{"formula": "trigonal TiNb3C2N2", "sg": "P3m1", "case": "biaxially strained by +0.5% in the (0001) plane", "xc": "PET-OMat-S (machine-learned potential)", "average volume per atom [Å³ per atom]": 11.3}
{"formula": "monoclinic W2NiP3", "sg": "C2/m", "xc": "GGA-PBE", "net spin moment [μ_B/atom]": 0.00}
{"formula": "tetragonal Fe2Co2N", "sg": "P4/mmm", "case": "biaxially strained by +0.8% in the (001) plane", "xc": "LDA", "net spin moment [μ_B/atom]": 1.47}
{"formula": "cubic CaTi2ZrO6", "sg": "Fm-3m", "xc": "MS2", "near-Fermi-level density of states (DOS, window half-width ≈ 0.2 eV) [states/eV per atom]": 0.547}
{"formula": "monoclinic calcium bromide chloride (CaBrCl)", "sg": "P2/m", "case": "biaxially strained by +1.2% in the (001) plane", "xc": "GGA-PBEsol", "conduction-band effective mass [m₀]": 0.61}
{"formula": "monoclinic InGa3Al2N6", "sg": "Cm", "xc": "r²SCAN", "d_min(In–first shell) [Å]": 2.084, "d_max from In to its first coordination shell [Å]": 2.129}
{"formula": "orthorhombic FePI", "sg": "Pmn2_1", "xc": "r²SCAN", "remark": "doubtful", "conduction-band effective mass [m₀]": 1.96}
{"formula": "trigonal WTiS3Se", "sg": "P3m1", "xc": "GGA-PBE", "remark": "doubtful: it includes the strain energy of another functional's geometry", "enthalpy of formation [eV per atom]": -0.89}